First-principles data

We ran r²SCANh on TlIn5S6 (space group P21/m) and found that its computed largest gap near E_F is 1.840 eV and its computed energy gap between occupied and unoccupied states is 1.840 eV.
When a Zn(Pd) center (next to 2 Mo and 10 Pd) in orthorhombic Pd₇Mo (space group No. 69) (1 in 28) is calculated with HSE06, the near-Fermi-level density of states (DOS, window half-width ≈ 0.4 eV) is 0.609 states/eV per atom.
When a tetragonal AuZr(1 1 0) slab (space group No. 123) (10.7 Å film) is calculated with SCAN+rVV10, the computed band gap is 0.00 eV.
When Ba2Ag3GaAl4 (space group P-4m2) is calculated with r²SCAN, the E_form is -0.26 eV atom⁻¹.
When a tetragonal ordered Ta₀.₅Nb₂.₅W(1 0 0) slab (space group No. 139) (9.1 Å film) is calculated with PBEsol, the work function is 4.62 eV.
We ran PBEsol on a Zr(Hf) center in tetragonal Ni₉Hf₂Mg (space group No. 123) (1 in 8) and found that its substitution energy E_sub is 0.21 eV.
When a monoclinic AlInTe₃(0 1 0) slab (space group No. 14) (4.1 Å film) is calculated with r²SCAN, the specific surface energy is 0.24 J m-2.
We ran MACE-MPA-0 (machine-learned potential) on Ba4ZrTa2RuO12 (space group R-3m) and found that its second-order elastic constant C44 is 20.50 GPa, its highest zone-center phonon frequency of the computed cell is 756.6 cm-1, its ν_VRH is 0.348, its v_L (polycrystal) is 4.910 km s⁻¹, its polycrystalline transverse sound velocity is 2.369 km s⁻¹ and its Debye temperature Θ_D from the average sound velocity is 321.3 K.
We ran HSE06 on a neutral Li vacancy in LiSr3TaO6 (space group R-3c) (44-atom cell) and found that its computed largest gap near E_F is 5.275 eV, its computed energy gap between occupied and unoccupied states is 0.000 eV, its total spin moment m_s of the cell is 1 μB and its highest spin magnetic moment among all atomic sites is 0.144 μB.
We ran r²SCAN on a hexagonal AlTi₂N(101̄0) slab (space group No. 194) (10.3 Å film) and found that its computed band gap is 0.00 eV. In the lab, bulk AlTi2N (MAX phase, P63/mmc) shows a band gap of 0 eV (a metal, no gap).
We ran SevenNet-l3i5 (machine-learned potential) on monoclinic Fe₂V₆Zr (space group No. 12) and found that its V/N is 13.6 Å^3/atom.
We ran PBEsol on triclinic MnLiNaI₃Br (space group No. 1) and found that its E_form is -1.06 eV atom⁻¹.
When a neutral H interstitial in CsRbHgF6 (space group P3m1) (27-atom cell, from the pure elements) is calculated with r²SCAN, the formation energy E_f is -3.43 eV.
We ran r²SCAN+D3(BJ) on triclinic ordered InSe₀.₇₅S₀.₂₅ (space group No. 1) and found that its electron effective mass is 0.27 m₀.
When a V(As)⁰ center in cubic Yb₄As₃ (28-atom cell) is calculated with r²SCAN, the average outward displacement of the defect's nearest neighbors is 0.205 Å and the maximum change in position of a host atom is 0.256 Å.
We ran HSE12 on a vanadium-for-Ti substitution in a sheet of TiHfSSe₃ (1 in 6) (remark: doubtful: this k-mesh is coarse for a metal) and found that its work function is 6.45 eV.